Simulation summary

[r²SCAN] Ba3Ce2UN6 (space group C2/m): electronic DOS at the Fermi energy = 0.39 per eV per atom